Ta₂N (ditantalum nitride) (P-31m) by r2SCAN+SOC → density of states N(E) averaged over approximately EF ± 0.4 eV 0.344 states/eV per atom